We ran the study of adsorption in HSE06 (starting from r2SCAN's structures) on Cu$_{2}$ZnSiS$_{4}$(010) (Pc) and found that its ΔE_O* (HSE06) is 2.00 eV, its ΔE_S* (HSE06) is 1.06 eV and its difference in adsorption energies (O minus S) at the HSE06 level is 0.94 eV. When the (010) surface of SnVO4 (Cmmm) (slab: large) is calculated with the study of adsorption in HSE06 (starting from r2SCAN's structures), the ΔE_O* (HSE06) is 3.71 eV. We ran the study of adsorption in HSE06 (starting from r2SCAN+rVV10's structures) on LaAs$_{2}$P$_{3}$(100) (P2$_{1}$/m) and found that its ΔE_O* (HSE06) is -0.08 eV, its ΔE_S* (HSE06) is -0.37 eV and its difference in adsorption energies (O minus S) at the HSE06 level is 0.293 eV. We ran the study of adsorption in HSE06 (starting from r2SCAN's structures) on a (100)-oriented surface of Hf$_{4}$Co$_{2}$In$_{5}$ intermetallic (Pbam) and found that its ΔE_O* (HSE06) is -2.47 eV. When a (100)-oriented surface of scandium zirconium nitride Sc$_{5}$ZrN$_{4}$ (C2/m) is calculated with the study of adsorption in HSE06 (starting from r2SCAN's structures), the ΔE_O* (HSE06) is -3.834 eV. When C54 TiSi$_{2}$(111) (Fddd) is calculated with the study of adsorption in HSE06 (starting from r2SCAN's structures), the ΔE_O* (HSE06) is -0.713 eV. When tetragonal WSi$_{2}$(110) (I4/mmm) is calculated with the study of adsorption in HSE06 (starting from r2SCAN's structures), the ΔE_O* (HSE06) is -0.66 eV. When rock-salt HfN(100) is calculated with the study of adsorption in HSE06 (starting from r2SCAN's structures), the ΔE_O* (HSE06) is -1.269 eV. When the (130) surface of Nb4GaC2 (Cmcm) is calculated with the study of adsorption in HSE06 (starting from r2SCAN's structures), the ΔE_O* (HSE06) is -2.184 eV. When the (11-21) surface of Sc3Au2Hg3 (P-62m) is calculated with the study of adsorption in HSE06 (starting from r2SCAN's structures) (remark: on one of two sides that nearly tie), the ΔE_O* (HSE06) is -2.122 eV. We ran the study of adsorption in HSE06 (starting from r2SCAN's structures) on a (001)-oriented surface of zirconium vanadium silicide ZrVSi (P4/nmm) and found that its ΔE_O* (HSE06) is -1.706 eV. We ran the study of adsorption in HSE06 (starting from r2SCAN's structures) on W$_{3}$Al$_{2}$GeSi$_{3}$(201) (C2) and found that its ΔE_O* (HSE06) is -1.164 eV. We ran the study of adsorption in HSE06 (starting from r2SCAN's structures) on a (11$\bar{2}$0)-oriented surface of Ti$_{3}$Ni$_{4}$Ga$_{2}$ intermetallic (P$\bar{3}$m1) and found that its ΔE_O* (HSE06) is -2.77 eV, its ΔE_N* (HSE06) is -2.31 eV and its difference in adsorption energies (N minus O) at the HSE06 level is 0.456 eV. We ran the study of adsorption in HSE06 (starting from r2SCAN's structures) on a (121)-oriented surface of niobium nickel silicide Nb$_{2}$NiSi$_{2}$ (Immm) and found that its ΔE_O* (HSE06) is -1.115 eV. We ran the study of adsorption in HSE06 (starting from r2SCAN's structures) on the (0001) surface of α-Ta2C (P-3m1) and found that its ΔE_O* (HSE06) is -2.619 eV. When a (010)-oriented surface of cadmium zinc telluride CdZn$_{2}$Te$_{3}$ (Cc) is calculated with the study of adsorption in HSE06 (starting from r2SCAN+rVV10's structures), the ΔE_O* (HSE06) is 2.18 eV, the ΔE_S* (HSE06) is 0.68 eV and the difference in adsorption energies (O minus S) at the HSE06 level is 1.50 eV.